| Formula | Case | Method | Remark | Effective Hubbard correlation energy U of the defect at charge -1 [eV] |
|---|---|---|---|---|
| vacancy on the Si sublattice near the nitrided SiO₂/4H-SiC interface on the polar faces | 5.8 Å into the 4H-SiC from interface 1, the Si face, (0001), of 4H-SiC against nitrided SiO2, at a site bonded to 4 C | TASK | one site in one model; the defect moves or rebonds away from this site; the same calculation in HSE06 missed its lab check | 0.86 |